DFT results

When Ag₅PTe₄Br₂ (Amm2, orthorhombic) is calculated with r2SCAN+rVV10, the P–Te nearest-neighbor distance is 2.47 angstrom, the Ag–Br nearest-neighbor distance is 2.74 angstrom and the Ag–Te nearest-neighbor distance is 2.74 angstrom.